MnCr2Se4 in C2/m; r²SCAN and PBEsol+U; wavenumber of the most intense infrared band: 245 cm-1; intensity of the strongest IR band: 519 km/mol; total infrared intensity: 1735 km/mol; highest polar LO phonon frequency: 284 cm-1
Y₃InO₆ in Cmc2₁; r²SCAN; spontaneous polarization: 24.8 μC/cm²; barrier height for polarisation switching, upper bound: 83.9 meV per atom; polar well depth ΔE per atom (upper bound): 83.9 meV per atom; upper limit of the intrinsic coercive field: 130 MV/cm; E_nonpolar − E_polar: 83.9 meV per atom